Computed values

We ran HSE06 on Mg$_4$In$_3$ in #176 and found that its theoretical band gap is 0.0 eV. We ran PBEsol on the (110) face of HfPd$_2$In in #123 (t$_{film}$ = 7.1 Å) and found that its work function is 4.4 eV.